First-principles data

At the vdW-DF-cx level, FeSi-type manganese monosilicide (ε_biax = -1% in the (001) plane) shows a DOS near E_F (about ±0.2 eV) of 0.686 states/eV per atom, a spin polarization ratio near the Fermi energy of -41.73 % and a highest spin moment of any atom of 0.972 Bohr magnetons. In the lab, unstrained MnSi (B20, P213) shows an ordered moment of 0.4 μB (for Mn, approximate, low-temperature helical phase).